Computed values

Calculations on Pd substituting for Ta in ditantalum silicide in I4/mcm (1 out of 16) with BEEF-vdW (remark: doubtful: it includes the strain energy of another functional's geometry) yield a substitution energy of 0.78 eV. Calculations on Al substituting for Mg in MgYZn in P31m (1 out of 9) with GGA-PBEsol yield a substitution energy of -0.57 eV. With SCAN+rVV10, we obtain for Hf substituting for Ti in TiNi7 in Fm-3m (1 out of 4) (remark: doubtful: it includes the strain energy of another functional's geometry) a substitution energy of 0.07 eV. With PET-OMat-S (machine-learned potential), we obtain for Si substituting for Zn in chalcopyrite zinc germanium diarsenide in I-42d (1 out of 16) a substitution energy of 1.14 eV. With LDA, we obtain for Pt substituting for Pd in Y3PdAg2 in P-3m1 (1 out of 6) (remark: doubtful: it includes the strain energy of another functional's geometry) a substitution energy of -0.82 eV. Calculations on Nb substituting for Zr in Zr2PdAl3 in R-3m (1 out of 8) with optPBE-vdW yield a substitution energy of 0.51 eV. With HSE06, we obtain for In substituting for Hg (site 3 of 3) in BeHg3S4 in P1 (1 out of 12) (remark: doubtful: it includes the strain energy of another functional's geometry) a substitution energy of -0.23 eV. With MACE-MPA-0 (machine-learned potential), we obtain for Li substituting for Ge in GST-124 in R3m (1 out of 4) (remark: doubtful: it includes the strain energy of another functional's geometry) a substitution energy of -0.84 eV. Calculations on Se substituting for Te (site 1 of 3) in MgCd5Te6 in P-4m2 (1 in 12) with SevenNet-l3i5 (machine-learned potential) yield a substitution energy of -0.25 eV. With r²SCAN, we obtain for P substituting for Se (site 2 of 2) in Y4InSe3 in I4/mmm (1 out of 15) a substitution energy of 0.29 eV. Calculations on S substituting for O (site 1 of 3) in WPO5 in C2/c (1 out of 20) with GGA-PBEsol yield a substitution energy of 3.11 eV. Calculations on Rh substituting for Ni in L12 PtNi3 in Pm-3m (1 out of 24) with r²SCAN yield a substitution energy of 0.16 eV. Calculations on Bi substituting for As (8-fold site) in WAs2 in C2/m (1 in 24) with GGA-PBEsol yield a substitution energy of 1.64 eV. With r²SCAN, we obtain for Ti substituting for Ni in L12 trinickel silicide (1 out of 24) a substitution energy of 0.06 eV. Calculations on B substituting for C (site 6 of 6) in Ge3Si5C6 in P1 (1 in 12) with r²SCAN (remark: doubtful) yield a substitution energy of -0.38 eV. Calculations on Nb substituting for Hf (next to 3 C and 3 N) in Hf2ZrC2N in P3m1 (1 out of 8) with HSE06 yield a substitution energy of 1.28 eV.